Calculated properties

When the solution-phase ionization [OsO4(OH)]⁻ + H2O ⇄ [OsO4(OH)2]²⁻ + H⁺ (solvent: water) is calculated with PBE0-D3(BJ)/SMD//B3LYP-D4 with no outer waters and a literature proton hydration energy (remark: the same calculation in ωB97M-V/SMD missed its lab check; the method's mean absolute error on like measurements is 4.1 log units), the pKa (25 °C) is 23.7.

When the reaction [MoO2(C6H6O7)(OH)]⁻(aq) ⇌ [MoO2(C6H5O7)(OH)]²⁻(aq) + H⁺(aq) (ligand, in any protonation state: citrate) is calculated with ωB97M-V/SMD//B3LYP-D4 with 12 explicit outer waters (remark: this method missed its lab check; the method's mean absolute error on like measurements is 1.6 log units), the pKa (25 °C) is 4.4 and the standard Gibbs free energy change for the reaction at 25 °C is 24.8 kJ mol⁻¹.